Computed values

RPBE//r2SCAN+rVV10 run on α-cristobalite SiO2(101) slab terminated by 4.9 single Si–OH groups per nm² of surface, etch step (*O)SiCl3 + HCl(g) + H2O(g) → *OH + H2O(g) + SiCl4(g) (HCl breaking the last Si-O back bond, with H2O as the proton's relay; once the site has reacted with 2 HCl), computational cell spanning 1.63 nm² in the surface plane (remark: not checked against measurements) finished: reaction energy ΔEr (free reactants → free products) = -0.20 eV, net energy change from separated reactants to separated products at the best site located = -0.27 eV, reaction energy before product desorption (relative to isolated reactants) = -0.32 eV, energy required to desorb both gaseous products = 0.12 eV